Mn2PtBr8 (space group C2/m) was studied in r2SCAN+U+rVV10, where its net magnetization equals 0.00 μB/atom.

Mg10Zn3In3 (space group No. 189) was studied in r2SCAN meta-GGA, where its average partial charge on magnesium by Bader partitioning equals 1.40 e, its average partial charge on zinc by Bader partitioning equals -2.07 e and its average partial charge on indium by Bader partitioning equals -2.54 e.